Computed values

At the r2SCAN molecular dynamics level, the recoil ejection of N from the surface of bare TiN(100) (kick 25° from the outward normal at a random open azimuth to the N atom, which has 5 N-Ti bonds to the surface and is outermost, 0.71 nm² cell at 0 K, one trajectory after a recoil of 11.89 eV) shows an attractive force drawing N back to the surface after 5.01 fs of 2.82 eV/Å, an attractive force drawing N back to the surface after 9.64 fs of 3.58 eV/Å, an attractive force drawing N back to the surface after 14.8 fs of 4.58 eV/Å, an attractive force drawing N back to the surface after 21.84 fs of 3.27 eV/Å, an attractive force drawing N back to the surface after 30.16 fs of 1.91 eV/Å and an attractive force drawing N back to the surface after 41.08 fs of 1.00 eV/Å.